{"compound": "Ca3CdO4", "space_group": "Cmmm", "method": "r²SCAN0", "calculated bandgap energy [eV]": 5.4}
{"compound": "Ba2HfS4", "space_group": "I4/mmm", "method": "r2SCAN", "calculated bandgap energy [eV]": 1.2}
{"compound": "orthorhombic Co2Ge3O8", "space_group": "Pmn2_1", "method": "HSE06", "calculated bandgap energy [eV]": 3.6}
{"compound": "tetragonal niobium copper germanide NbCuGe", "space_group": "P4/nmm", "method": "r2SCAN", "calculated bandgap energy [eV]": 0.0}
{"compound": "monoclinic thallium copper bromide Tl3CuBr6", "space_group": "P2_1/c", "method": "HSE06", "calculated bandgap energy [eV]": 0.4}
{"compound": "alpha-aluminium oxide", "space_group": "R-3c", "method": "HSE06", "calculated bandgap energy [eV]": 8.1, "experiment": "band gap 8.8 eV (α, 300 K)"}
{"compound": "1:2 ordered perovskite barium magnesium tantalum oxide", "method": "DD-r²SCANH with spin-orbit coupling", "calculated bandgap energy [eV]": 5.8}
{"compound": "monoclinic yttrium scandium oxide YSc3O6", "space_group": "P2_1/m", "method": "HSE06", "calculated bandgap energy [eV]": 4.3}
{"compound": "λ-lanthanum orthoborate", "method": "HSE06", "calculated bandgap energy [eV]": 6.7}
{"compound": "tetragonal Hf-Cd compound Hf2Cd", "space_group": "I4/mmm", "method": "r2SCAN", "calculated bandgap energy [eV]": 0.0}
{"compound": "K2Nb3Cl9", "space_group": "C2/m", "method": "HSE06", "calculated bandgap energy [eV]": 1.5}
{"compound": "orthorhombic antimony selenide bromide (SbSeBr)", "space_group": "Pnma", "method": "HSE06+D3", "calculated bandgap energy [eV]": 1.8, "experiment": "band gap 1.92 eV (single crystal, photoconductivity spectrum)"}